First-principles data

hybrid DFT (HSE06) gives Cs2KCrBr6(110) [Fm-3m] (film 15.7 angstroms in thickness) a net magnetization of 0.30 μB per atom.

PET-OMAD-S (machine-learned potential) gives a substitutional molybdenum impurity at the niobium site (Mo_Nb) in Nb8Fe2PdSb4 [C2] (on 1 of 16 sublattice sites) (remark: doubtful) a ΔE_sub of 0.52 eV.

PET-OMat-S (machine-learned potential) predicts that Ni4In2Sn5Bi [P-42m] has an E_form of -0.14 eV atom⁻¹.

r²SCAN+D3(BJ) predicts that a substitutional oxygen impurity at the sulfur site (O_S) (site 1 of 3) in Pt3TeS3Se2 [P3m1] (on 1 of 12 sublattice sites) has a lattice constant a of 3.678 angstrom, a lattice parameter c of 15.25 angstrom, an avg. dopant–NN distance (3 neighbors) of 2.250 angstrom and a ΔV_atom/V_atom of -1.112 %.

HISS gives a nanosheet of HfZrTi2S8 [C2/m] (2 layers thick) a calculated smallest valence-to-conduction band gap at the same k-point of 1.605 eV and a hole conductivity effective mass (directional harmonic mean) of 0.244 m0.

DD-r²SCANH predicts that a substitutional bismuth impurity at the silicon site (Bi_Si) in SiSSe [C2/m] (on 1 of 12 sublattice sites) has a calculated maximum gap around the Fermi energy of 2.217 eV, a calculated E_LUMO − E_HOMO of 1.646 eV, a total magnetic moment per cell of 1 μB and a maximum local spin moment of 0.273 μB.

hybrid DFT (HSE06) gives K3Sb2(110) [C2/c] (film 6.4 angstroms in thickness) a calculated smallest valence-to-conduction band gap at the same k-point of 0.594 eV.

r²SCAN+rVV10 gives the neutral lead self-interstitial (Pb_i) in Ba3Ti2PbO9 [Amm2] (vs. pure elements, 30 atoms/cell) (remark: doubtful: the cell, or its vacuum, may be too small for this result) an E_form of 8.94 eV.

HISS predicts that Ir2ZnGa(110) [P4/mmm] (film 10.6 angstroms in thickness) has an E_vac − EF of 4.94 eV.

HISS predicts that MgZnSi2O6(001) [C2/c] (film 7.4 angstroms in thickness) has a calculated smallest valence-to-conduction band gap at the same k-point of 5.409 eV.

DFT-PBEsol predicts that a neutral Ge vacancy in CaGeN [P4/nmm] (24-atom cell) has an electronic DOS in a window of about ±0.4 eV centered on the Fermi energy of 0.206 states/eV per atom.

DFT (r2SCAN) gives Li substituting for Hg (site 2 of 2) in MgHg2ZnS4 [P3m1] (1 in 8) a lattice constant a of 3.995 angstrom, a lattice parameter c of 13.30 angstrom, an avg. dopant–NN distance (4 neighbors) of 2.396 angstrom and a ΔV_atom/V_atom of -2.307 %.

PET-OMat-S+D3(BJ) (machine-learned potential) predicts that Cd4AsSe2I [I-42m] has an E_form of -0.42 eV atom⁻¹.

hybrid DFT (HSE06) predicts that a substitutional selenium impurity at the nitrogen site (Se_N) in Sn2CN2O [Pccn] (on 1 of 16 sublattice sites) has a calculated maximum gap around the Fermi energy of 1.039 eV and a calculated E_LUMO − E_HOMO of 0.000 eV.

DFT (LDA) predicts that Sr2Zn5Ge3 [Cmm2] has an electronic DOS in a window of about ±0.4 eV centered on the Fermi energy of 0.271 states/eV per atom.

hybrid DFT (HSE06) predicts that a substitutional molybdenum impurity at the niobium site (Mo_Nb) (site 2 of 4) in TaNb7As3P5 [C2] (on 1 of 14 sublattice sites) has a calculated E_LUMO − E_HOMO of 0.000 eV.